Relaxed structures from a DFT study of Zr at the coincidence interface of Cu(111) with Ti(0001)

They can include metastable forms and reference structures, such as a clean host or a free molecule. Learned potentials proposed many of the starting structures, and made any amorphous part.

A slab (Cu84Ti36Zr, net moment 9 μB), relaxed in r2SCAN with the first 21 atoms held:
121
Lattice="7.5846 4.379 0 -7.5846 4.379 0 0 0 34.55" pbc="T T F"
Ti -0.796 1.485 13.37
Ti -3.325 2.944 13.371
Ti 1.732 2.944 13.371
Ti -5.853 4.404 13.387
Ti -0.796 4.404 13.387
Ti 4.26 4.404 13.387
Ti -3.324 5.863 13.37
Ti 1.732 5.863 13.37
Ti -0.796 7.323 13.371
Cu -2.06 2.221 15.617
Cu 0.474 2.211 15.617
Cu 2.997 2.221 15.617
Cu -3.33 4.401 15.617
Cu 1.726 4.401 15.617
Cu 6.783 4.401 15.617
Cu -2.054 6.59 15.617
Cu 0.468 6.6 15.617
Cu 3.002 6.59 15.617
Cu -5.853 4.404 15.825
Cu -0.796 4.404 15.825
Cu 4.26 4.404 15.825
Zr 0.048 2.925 4.558
Ti 0.028 0.113 6.396
Ti -2.406 1.521 6.398
Ti 2.488 1.533 6.396
Ti 2.486 4.345 6.397
Ti -2.413 4.359 6.395
Ti 0.031 5.771 6.395
Ti -5.017 2.936 6.578
Ti -2.49 7.316 6.554
Ti 0.038 2.938 6.93
Ti -3.234 2.941 8.684
Ti -5.908 4.482 8.681
Ti 4.204 4.484 8.656
Ti -3.381 5.777 8.659
Ti 1.675 5.776 8.683
Ti -0.708 7.32 8.659
Ti -0.88 1.348 8.83
Ti 1.877 2.94 8.83
Ti -0.88 4.534 8.82
Ti -5.02 2.957 11.118
Ti 0.034 2.961 11.1
Ti 5.093 2.957 11.096
Ti -2.509 1.466 11.157
Ti -7.513 4.385 11.157
Ti -2.476 4.401 11.159
Ti 2.599 4.414 11.157
Ti -5.012 5.83 11.157
Ti 0.04 5.856 11.158
Cu -0.792 1.486 17.744
Cu -3.32 5.865 17.744
Cu 1.736 5.865 17.744
Cu 1.736 1.505 17.785
Cu -4.568 3.666 17.784
Cu -2.073 3.666 17.786
Cu 0.488 3.666 17.785
Cu 2.983 3.667 17.786
Cu 5.544 3.666 17.784
Cu -0.792 5.884 17.785
Cu 4.264 5.885 17.785
Cu 0.455 8.045 17.786
Cu 0.47 0.758 19.836
Cu -0.792 2.943 19.836
Cu 4.265 2.943 19.836
Cu -4.582 5.137 19.835
Cu -2.058 5.137 19.836
Cu 0.474 5.137 19.836
Cu 2.998 5.137 19.836
Cu 5.53 5.137 19.835
Cu 1.736 7.322 19.836
Cu -3.321 2.946 19.853
Cu 1.736 2.946 19.854
Cu -0.792 7.325 19.854
Cu -2.056 2.215 21.907
Cu 0.47 2.215 21.907
Cu 3.001 2.215 21.907
Cu -5.849 4.405 21.902
Cu -3.321 4.407 21.907
Cu -0.793 4.405 21.902
Cu 1.735 4.407 21.907
Cu 4.264 4.405 21.902
Cu 6.792 4.407 21.907
Cu -2.058 6.594 21.907
Cu 0.473 6.594 21.907
Cu 2.998 6.594 21.906
Cu -0.79 1.488 23.973
Cu 1.738 1.487 23.971
Cu -4.582 3.677 23.971
Cu -2.054 3.677 23.971
Cu 0.474 3.677 23.971
Cu 3.002 3.677 23.971
Cu 5.53 3.677 23.971
Cu -3.318 5.867 23.973
Cu -0.79 5.866 23.971
Cu 1.739 5.867 23.973
Cu 4.266 5.866 23.971
Cu 0.474 8.056 23.971
Cu 0.477 0.759 26.03
Cu -3.315 2.949 26.03
Cu -0.787 2.949 26.03
Cu 1.741 2.949 26.03
Cu 4.269 2.949 26.03
Cu -4.579 5.139 26.03
Cu -2.051 5.138 26.03
Cu 0.477 5.138 26.03
Cu 3.006 5.138 26.03
Cu 5.534 5.138 26.03
Cu -0.787 7.328 26.03
Cu 1.741 7.328 26.03
Cu -2.051 2.219 28.072
Cu 0.477 2.219 28.072
Cu 3.005 2.219 28.072
Cu -5.844 4.409 28.072
Cu -3.315 4.409 28.072
Cu -0.787 4.409 28.072
Cu 1.741 4.408 28.072
Cu 4.269 4.409 28.072
Cu 6.797 4.408 28.072
Cu -2.051 6.598 28.072
Cu 0.477 6.598 28.072
Cu 3.005 6.598 28.073

A slab (Cu84Ti36Zr, net moment 6.1 μB), relaxed in r2SCAN with the first 21 atoms held:
121
Lattice="7.5846 4.379 0 -7.5846 4.379 0 0 0 34.55" pbc="T T F"
Ti -0.796 1.485 13.37
Ti -3.325 2.944 13.371
Ti 1.732 2.944 13.371
Ti -5.853 4.404 13.387
Ti -0.796 4.404 13.387
Ti 4.26 4.404 13.387
Ti -3.324 5.863 13.37
Ti 1.732 5.863 13.37
Ti -0.796 7.323 13.371
Cu -2.06 2.221 15.617
Cu 0.474 2.211 15.617
Cu 2.997 2.221 15.617
Cu -3.33 4.401 15.617
Cu 1.726 4.401 15.617
Cu 6.783 4.401 15.617
Cu -2.054 6.59 15.617
Cu 0.468 6.6 15.617
Cu 3.002 6.59 15.617
Cu -5.853 4.404 15.825
Cu -0.796 4.404 15.825
Cu 4.26 4.404 15.825
Zr 2.563 4.399 4.542
Ti 2.572 1.582 6.408
Ti 0.14 2.982 6.405
Ti 5.03 2.993 6.403
Ti 0.139 5.822 6.405
Ti 5.031 5.81 6.403
Ti 2.572 7.222 6.407
Ti -7.536 4.403 6.499
Ti -2.481 4.402 6.553
Ti 2.576 4.402 6.911
Ti -0.829 1.545 8.647
Ti -5.776 4.402 8.644
Ti -0.829 7.26 8.646
Ti -3.361 2.871 8.677
Ti -0.712 4.402 8.674
Ti -3.361 5.934 8.678
Ti 1.667 2.825 8.829
Ti 4.399 4.402 8.819
Ti 1.667 5.979 8.83
Ti -7.519 4.402 11.102
Ti -2.463 4.401 11.126
Ti 2.597 4.401 11.116
Ti -2.483 1.478 11.157
Ti 5.103 2.949 11.156
Ti -5.009 2.973 11.156
Ti 0.021 2.958 11.155
Ti -5.01 5.833 11.157
Ti 0.02 5.848 11.156
Cu -0.792 1.486 17.744
Cu -3.32 5.865 17.744
Cu 1.736 5.865 17.744
Cu 1.736 1.505 17.785
Cu -4.569 3.666 17.784
Cu -2.073 3.666 17.786
Cu 0.487 3.666 17.785
Cu 2.983 3.666 17.786
Cu 5.544 3.666 17.785
Cu -0.793 5.884 17.785
Cu 4.264 5.884 17.785
Cu 0.455 8.045 17.786
Cu 0.47 0.758 19.836
Cu -0.792 2.943 19.836
Cu 4.264 2.943 19.836
Cu -4.583 5.137 19.836
Cu -2.058 5.137 19.836
Cu 0.474 5.137 19.836
Cu 2.998 5.137 19.836
Cu 5.53 5.137 19.836
Cu 1.736 7.322 19.836
Cu -3.321 2.946 19.853
Cu 1.736 2.946 19.854
Cu -0.793 7.325 19.854
Cu -2.056 2.215 21.907
Cu 0.47 2.215 21.907
Cu 3.001 2.215 21.907
Cu -5.849 4.405 21.903
Cu -3.321 4.407 21.907
Cu -0.793 4.405 21.903
Cu 1.735 4.407 21.907
Cu 4.263 4.405 21.903
Cu 6.791 4.407 21.907
Cu -2.058 6.594 21.907
Cu 0.472 6.594 21.907
Cu 2.998 6.594 21.907
Cu -0.79 1.488 23.973
Cu 1.738 1.487 23.971
Cu -4.583 3.677 23.971
Cu -2.054 3.677 23.971
Cu 0.474 3.677 23.971
Cu 3.002 3.677 23.971
Cu 5.53 3.677 23.971
Cu -3.318 5.867 23.973
Cu -0.79 5.866 23.971
Cu 1.738 5.867 23.973
Cu 4.266 5.866 23.971
Cu 0.474 8.056 23.971
Cu 0.477 0.759 26.031
Cu -3.315 2.949 26.031
Cu -0.787 2.949 26.031
Cu 1.741 2.949 26.031
Cu 4.269 2.949 26.031
Cu -4.579 5.138 26.031
Cu -2.051 5.138 26.031
Cu 0.477 5.138 26.031
Cu 3.005 5.138 26.031
Cu 5.533 5.138 26.031
Cu -0.787 7.328 26.031
Cu 1.741 7.328 26.031
Cu -2.052 2.219 28.073
Cu 0.477 2.219 28.073
Cu 3.005 2.219 28.073
Cu -5.844 4.408 28.073
Cu -3.316 4.408 28.073
Cu -0.787 4.409 28.073
Cu 1.741 4.409 28.073
Cu 4.269 4.409 28.073
Cu 6.797 4.409 28.073
Cu -2.052 6.598 28.073
Cu 0.477 6.598 28.073
Cu 3.005 6.598 28.073
